Calculated properties

Crystal, Symmetry, Case, Theory, Remark, VBM depth below vacuum [eV], experiment
Er(OH)2Cl(100) surface, "P2_1/m, #11", "O termination above H, from the bulk band edges", HSE, 4f levels left out, 8.0, -
ordered GeTe0.25Se0.75(110) surface, "Pmn2_1, #31", "GeSe termination above Ge, from the bulk band edges", HSE, -, 4.8, -
CuMg2AlSe4(110) surface, "I-42m, #121", "CuAlSe2 termination above Mg2Se2, from the bulk band edges", r²SCAN, -, 5.7, -
calcite-type FeBO3, R-3c, "(01-12) surface, ending in half a plane of BO over O, from the bulk band edges", r2SCAN+U, -, 8.3, -
Sr5(AsO4)3F apatite(0001) surface, -, "a half layer of Sr termination above 3 O, from the bulk band edges", HSE, -, 7.0, -
β-LaSc3(BO3)4, R32, "(10-11) surface, ending in O over O and Sc, from the bulk band edges", r²SCAN, -, 7.0, -
Ba3Sr4O7(107) surface, "Immm, #71", "O termination above Ba3Sr4O5, from the bulk band edges", r²SCAN, -, 3.4, -
CaZnO2(001) surface, "Pnma, #62", "O termination above Zn, from the bulk band edges", HSE, -, 7.8, -
Sr2WO5(100) surface, "Pnma, #62", "a half layer of O termination above Sr, from the bulk band edges", r²SCAN, -, 5.4, -
ZrSi2O6(100) surface, "C2/c, #15", "2 O termination above Si and O, from the bulk band edges", HSE, -, 9.6, -
niocalite Ca7NbSi4O17F(010) surface, -, "a half layer of O termination above O, 2 O (out of 3 O), a half layer of O and Si, from the bulk band edges", HSE, -, 9.0, -
Li4TaNb3O12, R3, "(10-10) surface, ending in 4 O over Li4TaNb3O4, from the bulk band edges", r²SCAN, -, 8.3, -
Ba2Ti3O8(110) surface, "C2/m, #12", "O termination above O and BaTi, from the bulk band edges", HSE, -, 5.8, -
ZnMnSnF6(10-12) surface, "P-31c, #163", "2 F termination above F, from the bulk band edges", HSE, -, 6.6, -
Ga27As26N, P1, "(10-1) surface, ending in Ga8As9 over Ga, from the bulk band edges", r²SCAN, -, 5.1, -
wurtzite cadmium telluride(21-30) surface, "P6_3mc, #186", "CdTe termination above CdTe, from the bulk band edges", r2SCAN+rVV10, -, 5.5, CdTe (F-43m): ionisation energy = 5.8 eV